Calculated properties

monoclinic zirconium dioxide, Si at the Zr position paired with Si at the Zr position (Si<sub>Zr</sub>–Si<sub>Zr</sub>), charge 0, atom: Si with 6 O at 1.76 to 1.88 Å, part of the defect by HSE06 ΔSCF on r²SCAN geometries (remark: such values missed their lab check; the frozen core may make Si's shifts 10 to 20% too large) → core-level Si 2p binding-energy shift (relative to Si on Zr's site at charge 0) 0.16 eV